First-principles data

monoclinic hafnium dioxide, interstitial Co (Co_{i}) diffusion, q = 0, unpaired electrons: 1; RPA+ on HSE06's orbitals (remark: this method missed its lab check); E_mig (within the (1 0 0) plane): 2.14 eV
NaPrTe2 (Fd-3m), I on Te's site, in the growth that favours it most; r²SCAN+rVV10 with HSE06 band edges; charge-state +1 formation energy (EF at the VB maximum): -1.04 eV; charge-state 0 formation energy (EF at the VB maximum): 0.56 eV
tetragonal scheelite bismuth orthovanadate; r2SCAN meta-GGA; V–O nearest-neighbor distance: 1.72 Å; Bi–O nearest-neighbor distance: 2.43 Å
LiSi2N3 (Cmc21), Si on the Li site, optimal growth conditions for forming the defect; r²SCAN with HSE06 band edges; formation energy with the Fermi level at midgap: 4.79 eV
SnGa2Au2 (P63/mmc), (10-11)-oriented surface, outermost layer Ga, subsurface GaSn; r2SCAN meta-GGA; specific surface energy: 0.8 J m⁻²
BeNaB3O6 (Pna21), (110)-oriented surface, outermost layer O, subsurface Na; r2SCAN meta-GGA; calculated surface bandgap Eg: 3.85 eV
cubic scandium(III) nitride, (110)-oriented surface, outermost layer ScN, subsurface ScN; r2SCAN meta-GGA; filled surface-state level above Ev: 0.11 eV; isotropic part of the surface stress tensor (positive for tension): 0.5 N/m
Ti3O3N2 (Cmcm), (100)-oriented surface, outermost layer Ti3O3N2, subsurface Ti3O3N2, from the bulk band edges; HSE06 hybrid DFT; electron affinity χ: 3.7 eV